Calculated properties

1. LaAgSb₂ (space group P4/nmm, tetragonal): r²SCAN+rVV10 CIE 1976 lightness 72, CIE 1976 a* coordinate 0.00, CIELAB b* (+ yellow, − blue) -5, C* value in CIELAB color space 5
2. Ce₄MnBr₅ (space group C2/m, monoclinic): r²SCAN+rVV10 net spin moment 0.00 Bohr magnetons per atom